DFT results

[r²SCAN] CaLaAlO4 (space group I4mm): magnetic moment = 0.0 μB per atom
[HSE06+D3] GeSi3 (space group I-42d): magnetic moment = 0.0 μB per atom
[r²SCAN+rVV10] CsSe3S3 (space group P1): magnetic moment = 0.0 μB per atom
[HSE06] TlHf3V8O24 (space group P1): magnetic moment = 0.1 μB per atom